Crystal & Symmetry & Case & Theory & Remark & Result \\
\hline
wurtzite GaN & P63mc & Be on Ga's site next to a vacancy of Ga, charge -2, spin 1, about C1 symmetry, nucleus: Ga with 4 N at 1.92 to 1.96 Å, 5.23 Å from the atom with the most spin & PBEsol on HSE06 geometries & - & quadrupole coupling eQVzz/h of ⁶⁹Ga 12.1 MHz; net spin on the atom (in its Voronoi cell) -0.002 electrons \\
monoclinic Ga2O3 & - & substitutional indium impurity at the gallium site adjacent to a vacancy on the gallium sublattice (InGa–VGa), charge -2, spin 1/2, on the Ga site with 4 O at a mean 1.84 Å and the Ga site with 6 O at a mean 2.00 Å, about Cs symmetry, nucleus: Ga with 4 O at 1.83 to 1.87 Å, 3.23 Å from the atom with the most spin, mean of 2 alike & hybrid DFT (HSE06) & - & quadrupole coupling eQVzz/h of ⁶⁹Ga 15.2 MHz; field-gradient asymmetry η 0.34; net spin on the atom (in its Voronoi cell) -0.001 electrons \\
HfZrO4 & Pc & Ga on Hf's site next to Y on Hf's site, polar orthorhombic phase, Hf and Zr in alternate (001) planes, charge -1, spin 1/2, about C1 symmetry, nucleus: Ga with 6 O at 1.95 to 2.10 Å, part of the defect, 1.95 Å from the atom with the most spin & hybrid DFT (HSE06) & a lower, rearranged state exists; the sign means little, as η is near 1 & quadrupole coupling eQVzz/h of ⁶⁹Ga -13.6 MHz; field-gradient asymmetry η 0.95 \\
4H-SiC & P63mc, #186 & substitutional gallium impurity at the silicon site adjacent to a substitutional vanadium impurity at the silicon site, 4H polytype, charge -1, spin 1/2, on the hexagonal site of Si and the quasi-cubic site of Si, about Cs symmetry, nucleus: Ga with 4 C at 1.99 to 2.02 Å, part of the defect, 3.08 Å from the atom with the most spin & hybrid DFT (HSE06) & - & quadrupole coupling eQVzz/h of ⁶⁹Ga 11.8 MHz; field-gradient asymmetry η 0.31; net spin on the atom (in its Voronoi cell) -0.003 electrons; net p spin on the atom (in its PAW sphere) -0.003 electrons; net d spin on the atom (in its PAW sphere) -0.001 electrons \\